Simulation summary

ωB97M-V//ωB97X-D3(BJ) gives the reactant complex of the gas-phase ligand exchange Ni(acac)2 + SiCl4 → Ni(acac)Cl + SiCl3OC(CH3)(CHC(CH3)(O)) (triplet; acac: acetylacetonate) (remark: not checked against measurements; a ground state's spin is unsure) an enthalpy change from the free reactants at 298 K of -25.5 kJ/mol.
HSE06 predicts that Re on Ga's site in zinc-blende GaSb (F-43m) (remark: an unsure finite-size correction; spin-orbit coupling matters here, and is left out; less sure for a partly filled d or f shell; a charge may not be stable) has an acceptor level (0/-1) above E_v of 0.83 eV and an acceptor level (0/-1) below E_c of 0.05 eV.
r2SCAN-D4//ωB97X-D3(BJ) gives the gas-phase dissociative ionization e⁻ + LaH(OiPr)2 → LaH(OiPr) + OiPr⁺ (rearranged) + 2 e⁻ (remark: not checked against measurements) a thermochemical threshold at 0 K of 10.29 eV.
HSE06 on r2SCAN geometries gives an O atom (bonded to 3 In; 2.43 Å from the defect) at an O vacancy with one H 2.6 Å away (charge -1; as H on metal; the missing O was bonded to 3 In; the metals nearest to the vacant site are In at 1.6 Å, In at 2.2 Å, In at 2.5 Å, In at 2.8 Å and Ga at 3.0 Å) in amorphous ternary oxide containing indium and gallium in a mole ratio of 3 to 1 (remark: such values missed their lab check; a learned potential made the glass; it may ionize in a larger cell; metals trap two of the electrons, and in HSE06 such forms are almost never as stable as charge +1) a C_Q (e²qQ/h) of ¹⁷O of 6.20 MHz.
rev-vdW-DF2//r2SCAN+rVV10 gives the reaction C2H5* + H* → C2H6(g) (recombinative desorption) at two neighbouring top atoms (N-C2H5 and N-H) on H-terminated GaN(000-1) apart from the reaction site (H on 3 of every 4 surface atoms, 1.05 nm² slab cell) (remark: not checked against measurements) an energy change of reaction, final state = separated products of 3.92 eV.
r2SCAN predicts that Au_Al in alpha-aluminium oxide (R-3c) (overall spin moment 1 μB when the defect charge is -1, 0 μB when it is -2) (remark: the carrier changes its orbital on the way; from an extrapolated curve; such barriers missed their lab check, and real ones can be far lower) has a classical hole capture barrier at charge -2 from the configuration coordinate diagram of 0.85 eV.
r2SCAN molecular dynamics predicts that the recoil ejection of HfBr3 from the surface of initially bare amorphous HfO2 surface modified by 7.5 added HBr per nm² (outward normal recoil of the entire HfBr3 group, E = 3.584 eV (2 Hf-Br + 1 Hf-O bonds to the substrate, Hf depth 1.29 Å from the topmost atom), 1.19 nm² lateral cell, 0 K, 1 trajectory, ejected fragment = kicked atoms + ligands carried along − any that split off) (remark: may be off, as the trajectory didn't conserve energy well; a learned potential made the glass) has an E_kin,n of the outgoing fragment at 41.8 fs of 2.67 eV, an E_kin,n of the outgoing fragment at 91.3 fs of 1.81 eV, an E_kin,n of the outgoing fragment at 154.3 fs of 1.10 eV, an E_kin,n of the outgoing fragment at 235.3 fs of 0.63 eV, an E_kin,n of the outgoing fragment at 329.8 fs of 0.54 eV and an E_kin,n of the outgoing fragment at 424.3 fs of 0.54 eV.
r2SCAN predicts that an O atom (bonded to 3 In and 1 Ga; 2.99 Å from the defect) at an O vacancy holding one H (charge +1; as H on metal; the missing O was bonded to 2 In and 2 Ga; nearest metals Ga at 1.8 Å, In at 2.2 Å, Ga at 2.3 Å, In at 2.4 Å and Ga at 3.4 Å) in amorphous ternary oxide containing indium and gallium in a mole ratio of 2 to 1 (remark: such values missed their lab check; a learned potential made the glass; the structure isn't a minimum in HSE06; the sign means little, as η is near 1) has a C_Q (e²qQ/h) of ¹⁷O of -3.22 MHz and a η (EFG) of 0.97.
r2SCAN predicts that Br migration by the interstitial mechanism in anatase TiO2 (I41/amd) (path: the lowest for long-range travel within one plane, charge -1) (remark: not checked against measurements) has a lowest principal value of the migration dipole tensor, P_saddle − ⟨P_ground⟩ with the ground state averaged over its orientations (positive when it dilates the lattice) of -11.7 eV, a middle eigenvalue of ΔP = P_saddle − ⟨P_ground state⟩, with ⟨ ⟩ the average over orientations (positive for lattice expansion) of -4.5 eV and a ΔP_max, largest principal elastic dipole of the transition state after subtracting the orientation-averaged ground-state dipole (positive for dilatation of the crystal) of 4.4 eV.
r2SCAN gives C_i in ordered In0.5Al0.5P (P-4m2) (remark: the spin is unsure; a lower state may be missing) a N_unpaired (q = +2) of 0.0, a N_unpaired (q = +1) of 1, a N_unpaired (q = -1) of 1, a μ_C in the PAW sphere at defect charge state q = +1 of 0.32 μ_B and a μ_C in the PAW sphere at defect charge state q = -1 of 0.34 μ_B.
r2SCAN predicts that Zn_Y in bixbyite yttrium(III) oxide (yttrium site having 6 oxygen neighbours, mean distance 2.28 Å, excess of spin-up over spin-down worth 2 μB at charge +1 and 1 μB at charge 0) (remark: the same atoms are lower as another defect; such energies were too low in their lab check) has a vertical PL energy, conduction band electron captured by the defect at q = +1 of 3.80 eV.
optB88-vdW//rev-vdW-DF2 predicts that the surface reaction cyclo[CH(O)CHCH2CH2CHCH](ads) → cyclo[CH(O)CHCHCH2CHCH](ads) + H(ads) on Rh(100) (remark: the same calculation in rev-vdW-DF2 missed its lab check) has an activation barrier relative to the adsorbed reactant of 0.24 eV.
transition-state theory with Eckart tunneling on PW6B95-D3(BJ)//ωB97X-D3(BJ) gives the gas-phase oxidative addition TaHCp2 + CH3OH → TaH2(CH3O)Cp2 (remark: the same calculation in ωB97M-V missed its lab check on rates; needs a change of spin, so may be far slower; may be far slower at low pressure; a path in another spin may be far faster; strong spin-orbit coupling is left out) a log10 of the singlet-channel high-pressure limiting rate coefficient in cm³ molecule⁻¹ s⁻¹ at 100 °C of -14.5, a log10 of the singlet-channel high-pressure limiting rate coefficient in cm³ molecule⁻¹ s⁻¹ at 200 °C of -14.7, a log10 of the singlet-channel high-pressure limiting rate coefficient in cm³ molecule⁻¹ s⁻¹ at 300 °C of -14.7 and a log10 of the singlet-channel high-pressure limiting rate coefficient in cm³ molecule⁻¹ s⁻¹ at 400 °C of -14.7.
rev-vdW-DF2//r2SCAN+rVV10 gives the removal of one surface atom as SiF3(g) on Si(111)-(2×2) with adatoms and rest atoms and 5.9 HF nm⁻² adsorbed on the initially clean surface (1.53 nm² supercell) (remark: not checked against measurements; a rebuilt layer, which a real surface needn't reach; an upper bound) an energy required for removal at the least strongly held site found, any ligands being taken from the surface of 3.21 eV.
HSE06 gives F on O's site next to a vacancy of O in HfSiO4 (I41/amd) (charge 0, spin 1/2, about Cs symmetry, nucleus: O with 1 Si at 1.69 Å and 2 Hf at 2.11 to 2.25 Å, 1.69 Å from the atom with the most spin, mean of 2 alike) (remark: this charge is never the stable one) an oxygen-17 hyperfine interaction tensor eigenvalue closest to zero of 0.17 MHz, a ¹⁷O HFC principal value A_ii (second largest in magnitude) of 0.79 MHz, an oxygen-17 hyperfine interaction tensor eigenvalue farthest from zero of -10.0 MHz and an A_iso^core(¹⁷O) of 2.32 MHz.
PBEsol gives α-In2Se3-type AlInSeTe2 monolayer, atomic planes Te/Al/Se/In/Te from bottom to top (relaxed from a polar start, tetrahedral metal below and octahedral metal above) (remark: not checked against measurements) a valence-band maximum (VBM) vs. vacuum above the slab of -5.342 eV and an energy of the conduction band bottom with the top-side vacuum level set to zero of -4.612 eV.
CCSD(T)//ωB97X-D3(BJ) gives the gas-phase ion-pair formation e⁻ + FeCpH(CO) → FeCp(CO)⁺ + H⁻ + e⁻ (remark: not checked against measurements; some of this molecule's thresholds have a large triples correction; a ground state's spin is unsure) a thermochemical threshold at 0 K of 8.74 eV.
scalar-relativistic CCSD(T) predicts that an isolated pair of neutral Ta and Hg atoms (lowest electronic state found, spin-unrestricted) (remark: unlike r2SCAN's) has a number of unpaired electrons (n_α − n_β) at r = 2.2 Å of 3, a number of unpaired electrons (n_α − n_β) at r = 2.4 Å of 3 and a number of unpaired electrons (n_α − n_β) at r = 2.6 Å of 3.
r2SCAN on HSE06 geometries gives the F_O-V_O complex in hexagonal lanthanum(III) oxide (P-3m1) (charge -1, spin 1, on the O site with 6 La at a mean 2.73 Å and the O site with 4 La at a mean 2.39 Å, about Cs symmetry) a total spin-up minus spin-down population of the F atoms of 0.03 electrons, a total spin-up minus spin-down population of the La atoms of 1.33 electrons and a total spin-up minus spin-down population of the O atoms of 0.64 electrons.
r2SCAN+rVV10 on rev-vdW-DF2 geometries predicts that an ordered monolayer of the thiol C12H26S (R-SH → RS* + ½ H2, R = dodecyl) on bare CoSi2(111), ending in a Si-Co-Si trilayer (molecular coverage 3.28 nm⁻², 2 per periodic cell) (remark: not checked against measurements) has a SAM formation energy per molecule vs the unfunctionalized surface and gas-phase precursor (negative if exothermic) of -2.45 eV and a bare-substrate work function of 5.34 eV.
rev-vdW-DF2 gives OH on Ni-terminated δ-Ni2Si(100) (b < a < c setting) with 15.3 Si nm⁻² preadsorbed (supercell area of 1.05 nm²) a shortest O–Si bond length between adsorbate and surface of 1.69 Å and a r(O–H) within the adsorbate of 0.97 Å.
DD-PBE0 on HSE06 geometries predicts that the F_O-La_Zr complex in monoclinic zirconium oxide (charge +1, spin 1/2, on the O site with 3 Zr at a mean 2.09 Å, about C1 symmetry, nucleus: La with 6 O at 2.29 to 2.44 Å and 1 F at 2.32 Å, part of the defect, 2.36 Å from the atom with the most spin) (remark: a lower, rearranged state exists) has a N↑ − N↓ in the atom's Voronoi cell of 0.024 electrons.
r2SCAN with semicore states predicts that a Ga atom (bonded to 4 O at 1.84 to 1.89 Å) in a-Ga2O3 (non-defective cell, melt-quench realization 5) (remark: such values missed their lab check; a learned potential made the glass) has a gallium-71 quadrupolar coupling C_Q of -15.0 MHz.
harmonic transition-state theory on RPBE//rev-vdW-DF2 gives H2O* → OH* + H* on Mo(321) precovered with 2.7 CH2CHCH2/nm² (supercell area of 1.11 nm²) (remark: any barrier to entering the layer is left out) a log₁₀ of the reaction probability per gas-surface collision at 300 °C, without blocking by the layer of -5.0.
r2SCAN predicts that an O atom (neighbours Zn at 1.90 Å (which has 3 O), Zn at 1.98 Å (4 O), Zn at 2.02 Å (4 O), In at 2.44 Å (6 O); 2.45 Å from the defect) at an O vacancy (charge +2; the missing O was bonded to 4 Zn; nearest metals Zn at 2.0 Å, Zn at 2.1 Å, Zn at 2.3 Å, Zn at 2.5 Å and Zn at 3.3 Å) in amorphous ternary oxide containing indium and zinc in a mole ratio of 1 to 5 (remark: not checked against measurements; a learned potential made the glass; includes a lasting rearrangement of the glass; without the cell's charged background, about 0.2 eV higher per unit of positive charge; with the core hole its sign may differ) has an initial-state O 1s binding energy relative to the average for oxygen in the defect-free film of 0.65 eV and an O 1s binding energy shift in the initial-state approximation, relative to the same atom without the defect of 0.62 eV.
DD-PBE0 on HSE06 geometries predicts that the Al_Sn-Al_Sn complex in cassiterite (stannic oxide) (charge -1, spin 1/2, about Cs symmetry, nucleus: Al with 6 O at 1.87 to 2.16 Å, part of the defect, 2.16 Å from the atom with the most spin) has a ²⁷Al quadrupolar coupling constant of -3.91 MHz and a N↑ − N↓ in the atom's Voronoi cell of -0.007 electrons.
r2SCAN ΔSCF on HSE06 geometries predicts that an O atom (bonded to 2 Si at 1.60 to 1.62 Å with an angle of 123°; 5.4 Å from the defect's centre; 3.3 Å into the amorphous SiO2 from the other interface) at interstitial H (charge -1; 3.5 Å into the amorphous SiO2 from the interface) in a stack of nitrided 4H-SiC(11-20)/SiO2 stack (remark: atoms' shifts narrowly missed their lab check; one small model of the interface) has an O 1s core-level shift relative to the same atom in the defect-free structure of -0.52 eV.
HSE06 + one-dimensional multiphonon theory predicts that Zn_Ti in tetragonal strontium titanium oxide (I4/mcm) (overall spin moment 1 μB when the defect charge is -1, 0 μB when it is -2) (remark: one charge is never the lowest (negative U); depends on the cell's size; may include a distortion of the host itself; from an extrapolated curve; other routes probably dominate; such values missed their lab check badly, and real capture can be far faster) has a direct nonradiative multiphonon hole capture cross section at T = 300 K, initial charge state -2 of 1.8e-16 cm², a direct nonradiative multiphonon hole capture cross section at T = 150 K, initial charge state -2 of 1.8e-17 cm², a direct nonradiative multiphonon hole capture cross section at T = 450 K, initial charge state -2 of 5.4e-16 cm², a hole trapping coefficient at 300 K via direct multiphonon emission, trap charge state -2 prior to capture of 1.2e-09 cm³/s and an activation energy of the hole capture cross section near 300 K for charge state -2 of 0.08 eV.
HSE06 on r2SCAN geometries predicts that a Ga atom (bonded to 4 O; to 5 O without the defect; 2.06 Å from the defect) at an O vacancy holding one H (charge +1; as H on metal; the missing O was bonded to 1 In, 1 Ga and 2 Zn; nearest metals Zn at 1.9 Å, Zn at 2.0 Å, Ga at 2.1 Å, In at 2.4 Å and In at 3.3 Å) in non-crystalline In–Ga–Zn oxide with [In]:[Ga]:[Zn] = 2:3:1 (remark: such values missed their lab check; a learned potential made the glass) has a gallium-71 quadrupolar coupling C_Q of 46.4 MHz.
r2SCAN ΔSCF predicts that a Ga atom (neighbours O at 1.88, 1.89, 1.90, 2.04 and 2.09 Å; nearest metal In at 3.13 Å; 2.39 Å from the defect) at interstitial H (charge +1; as a hydroxyl; nearest metals Zn at 2.3 Å, Ga at 2.4 Å, In at 2.6 Å, Ga at 3.0 Å and In at 3.0 Å) in amorphous In-Ga-Zn oxide (In:Ga:Zn = 3:2:1) (remark: not checked against measurements; a learned potential made the glass; without the cell's charged background, about 0.2 eV higher per unit of positive charge) has a ΔBE(Ga 2p) relative to the Ga mean in the defect-free film of 0.21 eV.
r2SCAN+rVV10 predicts that polar o-ZrO2 with 6.25% of the cations replaced by Ga and 1.56% of the O sites left vacant as compensation ((001) thin film, in-plane biaxial strain -1%, one Zr30Ga2O63 quasirandom supercell, homogeneous ferroelectric switching along the polar/spacer layer-exchange path) has a volume per cation site at the transition state of 33.31 Å³ and a computed E_gap (at the transition state) of 4.01 eV.
optB88-vdW//rev-vdW-DF2 gives the reaction Ir(hfac)(CO)2* → Ir(hfac)(CO)* + CO* on Ir(211) precovered with 7.7 O per nm² (1.82 nm² cell, hfac: hexafluoroacetylacetonate) (remark: the same calculation in rev-vdW-DF2 missed its lab check on clean surfaces' barriers; the barrier may be far too high, as the path may not begin at the reactant's lowest pose; it binds differently on the clean surface) a transition-state destabilisation relative to the clean surface, both energies referenced to the gas (positive = less stable) of 3.37 eV.